Computed values

With r²SCAN, we obtain for moganite (silica) [C2/c, no. 15] a G of 29 GPa and a Young's modulus E of 64 GPa. As measured, SiO2 (amorphous, fused quartz) has a Young's modulus of 70 GPa. As measured, SiO2 (amorphous, vitreous) has a shear modulus of 31 GPa (298 K).

With HSE06 with spin-orbit coupling, we obtain for BaCu₂Te₂ [Pnma, no. 62] a difference between the direct and fundamental band gaps (HSE06+SOC) of 0.00 eV and a spin–orbit lowering of the HSE06 gap Eg of 0.19 eV.